Compound; Space group; System; Theory; Remark; Electron affinity χ [eV]; experiment
2H-CuInO2 (11-20) surface; P6_3/mmc, hexagonal; 6.7 Å film; r²SCAN+rVV10; -; 4.12; -
SnHfO4 (110) surface; I4_1md, tetragonal; 4.8 Å film; revPBE; -; 4.96; -
In4Ga2Se5S; Cm, monoclinic; nanosheet, 1 layer; HSE06@PBE; doubtful; 4.00; -
YScInN3 (010) surface; Imm2, orthorhombic; 4.7 Å film; DFT (LDA); -; 2.50; -
ordered Sn0.5Ge0.5Sb2Te4; P2/m, monoclinic; nanosheet, 1 layer; DFT (LDA); -; 4.49; -
Cd2PI; R3m; (11-20) surface, 8.7 Å film; PBE+D3; -; 3.69; -
ordered GaSe0.5S0.5; P6_3mc, hexagonal; nanosheet, 4 layers; PBE+D3(BJ); doubtful; 3.74; -
ordered Ge0.75Si0.25 (10-10) surface; P6_3mc, hexagonal; 13.6 Å film, hydrogen-capped; HSE06@PBE; -; 3.36; -
ordered AlP0.5As0.5 (11-20) surface; R3m, rhombohedral; 5.9 Å film; r²SCAN+D4; -; 5.12; -
InTe; R3m, rhombohedral; nanosheet, 2 layers; DFT-PBE; doubtful; 4.03; -
InGaZnO4 (11-20) surface; R3m, rhombohedral; 6.7 Å film; PBE+D3; -; 4.74; -
AgTlSe; Pnma; (010) surface, 11.5 Å film; DFT-r2SCAN; -; 3.59; -
WMoS2Se2; Cm; sheet, 3 layers; PBE+D3(BJ); -; 4.07; -
ordered InP0.5Sb0.5 (11-20) surface; P3m1, trigonal; 8.7 Å film; DFT-PBEsol; -; 3.89; -
CdHgZnS3 (11-20) surface; P3m1, trigonal; 6.1 Å film; HSE06@PBE; -; 4.09; -
ZrSnS4; -; sheet; DFT-HSE06; -; 6.13; -
ordered Sn0.5Ge0.5N (010) surface; Ima2, orthorhombic; 3.9 Å film; RPBE; -; 3.69; -
beta-GaSe; P6_3/mmc, hexagonal; nanosheet, 4 layers; HSE06@PBE; -; 3.74; GaSe (phase not stated): electron affinity 3.35 eV
ordered Sn0.5Ge0.5Se; Pmc2_1, orthorhombic; nanosheet, 2 layers; HSE06@PBE; doubtful; 3.73; -
GeBi2Te4; R-3m, rhombohedral; nanosheet, 2 layers; DFT (LDA); -; 4.50; -
Mg2ZnS3 (11-20) surface; P-3m1, trigonal; 7.3 Å film; HSE06@PBE; -; 3.34; -
AgCl; -; (001)-cut slab, about 11 Å thick, with Li for the outermost Ag; PBE0@PBE; -; 2.55; -
AlN; -; (11-20)-cut slab, about 11 Å thick; rSCAN; -; 2.61; -
Hf2PtNiGe2 (11-20) surface; R3m, rhombohedral; 4.2 Å film; DFT-PBEsol; -; 3.90; -